Simulation summary

We ran r2SCAN+rVV10 on CuSe3Br (Pmna) and found that its total magnetic moment per atom is 0.0 Bohr magnetons per atom.